crystal & space group & case & theory & quadrupole coupling eQVzz/h of ¹¹⁵In [MHz] & field-gradient asymmetry η & net spin on the atom (in its Voronoi cell) [electrons] & net s spin on the atom (in its PAW sphere) [electrons] & net p spin on the atom (in its PAW sphere) [electrons] & net d spin on the atom (in its PAW sphere) [electrons] \\
\hline
bixbyite In2O3 & Ia-3 & Hf on In's site next to Mg on In's site, charge +1, spin 1/2, on the In site with 6 O at a mean 2.18 Å and the In site with 6 O at a mean 2.19 Å, about C1 symmetry, nucleus: In with 5 O at 2.09 to 2.19 Å, 2.58 Å from the atom with the most spin & HSE06 & 148 & 0.57 & -0.005 & -0.009 & -0.008 & 0.007 \\